Calculations on monoclinic GaScCl₆ (space group C2) with DD-r2SCANH yield an onset of the high-absorption region (α ≥ 10/μm) of 6.456 eV, a reflectivity at 589 nm of 7.928 %, a 589 nm refractive index of 1.784, an Im(ñ) at 589 nm of 0.000, a 193 nm refractive index of 2.382 and an Im(ñ) at 193 nm of 0.100.

With r2SCAN+rVV10, we obtain for cubic CdPb₃S₄ (space group P4̄3m) an onset of the high-absorption region (α ≥ 10/μm) of 2.272 eV, a reflectivity at 589 nm of 26.68 %, a 589 nm refractive index of 3.100, an Im(ñ) at 589 nm of 0.318, a 193 nm refractive index of 1.247 and an Im(ñ) at 193 nm of 1.817.